Computed values

Within HSE06, P on Si's site next to a vacancy of Si in HfSiO4 [I41/amd] (remark: P_Si–v_Si(-3) may not be converged; P_Si–v_Si can rearrange into a lower defect) is found to have a net spin moment (charge -3) of 0 μB.

Within HSE06, Ca on Zr's site next to Cl on O's site in monoclinic ZrO2 [P21/c] (remark: the host may rearrange around Ca_Zr–Cl_O(+2); a lower state of Ca_Zr–Cl_O(+2) may be missing) is found to have a net spin moment (charge +2) of 1 μB.

Zirconium substituting for silicon neighboring copper in an interstitial position in α-quartz silicon dioxide [P3$_2$21] was studied in HSE06, where its net spin moment (charge +2) equals 1 μB and its net spin moment (charge +1) equals 0 μB.

Within HSE06, lithium substituting for magnesium neighboring nitrogen substituting for oxygen in B1 magnesia is found to have a net spin moment (charge +3) of 1 μB, a net spin moment (charge 0) of 2 μB, a net spin moment (charge -1) of 1 μB and a net spin moment (charge -2) of 0 μB.